La2Al3Sn3 (space group No. 47); DFT-r2SCAN; heat of formation: -0.42 eV atom⁻¹
AuPa(PO4)2 (space group No. 12); r²SCAN shifted to the HSE06 gap; E_onset (direct absorption, α = 1/μm): 3.13 eV; calculated onset–gap separation (E_onset − E_gap): 0.11 eV; E_onset (direct absorption, α = 10/μm): 3.61 eV; coefficient of direct absorption for 589 nm light: 0.00 per μm; ideal PCE at 0.5 μm absorber thickness (direct transitions only): 2.7 %